* an intermediate of the gas-phase ligand exchange MoO2Br2 + Al(N(CH3)2)3 → MoO2(N(CH3)2)Br + Al(N(CH3)2)2Br, singlet, with both the old and the new bonds: ωB97X-D3(BJ) Mo–Br distance (bond broken in the reaction) 2.74 Å, MBO(Mo–Br) for the bond broken during the reaction 0.58, Al–N distance (bond broken in the reaction) 1.97 Å, MBO(Al–N) for the bond broken during the reaction 0.56, Mo–N distance (bond formed in the reaction) 2.11 Å, Mo–N Mayer BO (bond made in the reaction) 0.67
* reactant complex for MoO₂Br₂ + cyclo[OSiH₂OSiH₂OSiH₂OSiH₂] → MoO₂(OSiH₂OSiH₂OSiH₂OSiH₂Br)Br in the gas phase, singlet; second reactant: a molecular model of a siloxane ring of four Si; surface modeled: silica: ωB97X-D3(BJ) Mo–Br distance (bond broken in the reaction) 2.39 Å, MBO(Mo–Br) for the bond broken during the reaction 1.08, Si–O distance (bond broken in the reaction) 1.65 Å, MBO(Si–O) for the bond broken during the reaction 1.03, Mo–O distance (bond formed in the reaction) 2.92 Å, Mo–O Mayer BO (bond made in the reaction) 0.09
* the gas-phase protolysis MoO2Br2 + (CH3)3CNH2 → MoO2((CH3)3CNH)Br + HBr: ωB97X-D3(BJ) Mo–Br bond distance (reacting bond, first reactant) 2.38 Å, MBO of the reacting Mo–Br bond in reactant 1 1.03, Hirshfeld charge of Mo in the first reactant 0.83 e, separation between the H and N atoms of the second reactant's reacting bond 1.02 Å, H–N Mayer bond order in the second reactant (reacting bond) 0.99
* saddle point of the gas-phase MoO₂Br₂ + SiH(OSiH₃)₃ → MoH(O)₂Br + SiBr(OSiH₃)₃ reaction, singlet path; second reactant: a molecular model of a hydride; surface modeled: silica: ωB97X-D3(BJ) interatomic distance R(Mo-Br) of the cleaving bond 2.58 Å, Mayer bond order for the Mo-Br bond being cleaved 0.70, interatomic distance R(Si-H) of the cleaving bond 1.68 Å, Mayer bond order for the Si-H bond being cleaved 0.36, bond-forming Mo···H distance 1.78 Å, Mayer bond index for the forming Mo-H bond 0.48
* an intermediate of the gas-phase protolysis MoO2Br2 + N2H4 → MoO2(NH2NH)Br + HBr, singlet, whose only reacting bonds are the old H-N and the new Mo-N: ωB97X-D3(BJ) Mo–Br distance (bond broken in the reaction) 4.13 Å, MBO(Mo–Br) for the bond broken during the reaction 0.04, H–N distance (bond broken in the reaction) 1.08 Å, MBO(H–N) for the bond broken during the reaction 0.76, Mo–N distance (bond formed in the reaction) 2.10 Å, Mo–N Mayer BO (bond made in the reaction) 1.14
* first-order saddle point along the gas-phase abstraction path from MoBr₄ + SiH₃ to MoBr₃ + SiH₃Br, quartet path: ωB97X-D3(BJ) interatomic distance R(Mo-Br) of the cleaving bond 2.46 Å, Mayer bond order for the Mo-Br bond being cleaved 0.82, bond-forming Si···Br distance 2.58 Å, Mayer bond index for the forming Si-Br bond 0.51
* the gas-phase reaction MoO2Br2 + SiH3OSiOSiH3 → MoO2(SiBr(OSiH3)2)Br, second reactant: a molecular model of a twofold Si, which is a silylene; surface modeled: silica: ωB97X-D3(BJ) Mo–Br bond distance (reacting bond, first reactant) 2.38 Å, MBO of the reacting Mo–Br bond in reactant 1 1.03, Hirshfeld charge of Mo in the first reactant 0.83 e
* gaseous MoBr2(CO)2⁻, doublet, anion of: dibromodicarbonylmolybdenum: ωB97X-D3(BJ) distance between the central Mo atom and a coordinating Br atom 2.510 Å, distance between the central Mo atom and a coordinating C atom 1.889 Å, Br-Mo-Br bond angle 138 degrees, minimum Br-Mo-C angle 106 degrees, largest Br–Mo–C bond angle 107 degrees, C-Mo-C bond angle 76 degrees
* the product complex of the gas-phase ligand exchange MoO2Br2 + Al(CH3)3 → MoO2(CH3)Br + Al(CH3)2Br, singlet: ωB97X-D3(BJ) Mo–Br distance (bond broken in the reaction) 2.84 Å, MBO(Mo–Br) for the bond broken during the reaction 0.52, Al–C distance (bond broken in the reaction) 4.09 Å, MBO(Al–C) for the bond broken during the reaction 0.00, Mo–C distance (bond formed in the reaction) 2.09 Å, Mo–C Mayer BO (bond made in the reaction) 1.14
* the reactant complex of the gas-phase reaction MoO2Br2 + HOSiH2OSiH2OH → MoO2(OSiH2OSiH2OH)Br + HBr, singlet; path: proton relay through the neighboring OH; second reactant: a molecular model of a pair of neighbouring silanols; surface modeled: silica: ωB97X-D3(BJ) Mo–Br distance (bond broken in the reaction) 2.52 Å, MBO(Mo–Br) for the bond broken during the reaction 0.86, H–O distance (bond broken in the reaction) 0.97 Å, MBO(H–O) for the bond broken during the reaction 0.90, Mo–O distance (bond formed in the reaction) 2.40 Å, Mo–O Mayer BO (bond made in the reaction) 0.22
* gaseous MoBr2(CO)2⁺, doublet, cation of: dibromodicarbonylmolybdenum: ωB97X-D3(BJ) distance between the central Mo atom and a coordinating Br atom 2.316 Å, shortest distance from the central molybdenum atom to a ligand carbon atom 2.033 Å, maximum centre-to-ligand Mo–C distance 2.066 Å, Br-Mo-Br bond angle 126 degrees, minimum Br-Mo-C angle 105 degrees, largest Br–Mo–C bond angle 110 degrees
* homogeneous gas reaction in which MoO₂Br₂ and SiH₂Cl₂ swap ligands to yield MoH(O)₂Br and SiHBrCl₂: ωB97X-D3(BJ) Mo–Br bond distance (reacting bond, first reactant) 2.38 Å, MBO of the reacting Mo–Br bond in reactant 1 1.03, Hirshfeld charge of Mo in the first reactant 0.83 e, separation between the Si and H atoms of the second reactant's reacting bond 1.47 Å, Si–H Mayer bond order in the second reactant (reacting bond) 0.94, Si Hirshfeld charge (reactant 2) 0.35 e